Task: estimate the r2SCAN+rVV10 with HSE06 band edges result for MoSSe monolayer (S side down) in contact with Sc(10-10) (remark: the sheet didn't stay whole; this method failed a lab check: a barrier's change between two contacts, against spectra).
Answer: electron barrier 0.831 eV and hole barrier 1.12 eV